Simulation summary

- CsRb3AuI2Cl in Pm: DFT-r2SCAN heat of formation -1.54 eV per atom
- Pb2ZrTaO6 in R3m: DFT-r2SCAN heat of formation -2.45 eV per atom